CdFeC2O6 (No. 148), opposite spins on successive (10-11) layers by r2SCAN => D_calc 4.544 g/cm^3, mean NN distance 1.465 Å
ReW3O12 (rhenium tungsten oxide) (No. 229) by PBEsol => bulk modulus 251 GPa
CuClI (No. 2) by rev-vdW-DF2 => ΔH_f -0.54 eV atom⁻¹
Ti-Ga compound TiGa2 (No. 65), [010] axis strained uniaxially by +1.2% by AM05 => electronic DOS in a window of about ±0.2 eV centered on the Fermi energy 0.417 states/eV per atom
Co-Fe-Ni compound CoFe3Ni4 (No. 123) by PBEsol => net magnetic moment μ 1.47 μB/atom
PbTaO3 (Pm-3m) by HSE06 => electronic DOS in a window of about ±0.4 eV centered on the Fermi energy 0.354 states/eV per atom
Sc8AsPBi6 (No. 71) by BEEF-vdW => average volume per atom 25.8 A^3/atom
Cu2SnSb (copper tin antimonide) (No. 38) by PET-OMat-S (machine-learned potential) => bulk modulus 74 GPa